Computed values

Task: estimate the DFT-r2SCAN result for tetragonal ordered ZnSn0.5Si0.5P2 in I-4 (element: Sn).
Answer: site-to-site spread in ¹¹⁹Sn isomer shift (δ_max − δ_min) 0.00 mm/s and peak separation of the ¹¹⁹Sn quadrupole doublet 0.10 mm/s